Computed values

monoclinic HfO<sub>2</sub> (P2<sub>1</sub>/c), Sr–Cu defect pair (Sr<sub>Hf</sub>–Cu<sub>i</sub>), net charge -1 e; r2SCAN (remark: such values missed their lab check, which had only other elements); initial-state Hf 4f BE shift vs. pristine bulk (one atom, 2.7 Å from defect center) -0.35 eV; initial-state Hf 4f BE shift vs. pristine bulk (one atom, 2.8 Å from defect center) -0.26 eV; initial-state Hf 4f BE shift vs. pristine bulk (one atom, 3.1 Å from defect center) -0.44 eV